Task: estimate the SCAN result for a two-dimensional structure of Bi₂Sb₂STe₅ (Cm, no. 8) (number of layers: 2).
Answer: ionization potential (IP) 5.1 eV